Computed values

Formula  Symmetry  Theory  Result
CsScTe2  I-42d  r2SCANh  formation enthalpy -1.39 eV/atom
BaC2O5  P2/c  r²SCAN  average volume per atom 14.2 Å^3/atom